Computed values

According to vdW-DF2, tetragonal Sr2Sc2O5 (P4/mmm) (remark: without LO-TO splitting) has a top zone-centre optical mode of 736 cm⁻¹.